Calculated properties

crystal  case  method  length of the newly formed Si-Si bond in the product [angstrom]  new H-Si bond length in the product [angstrom]
H-covered Si(001)-(2×1) with unrebonded SB step edges, apart from the reacting sites  reaction SiHCl3(g) → SiCl3* + H* (dissociative adsorption) at two neighbouring atoms of a step's edge (bare Si and bare Si), in-plane supercell area 4.73 nm²  r2SCAN+rVV10  2.37  1.49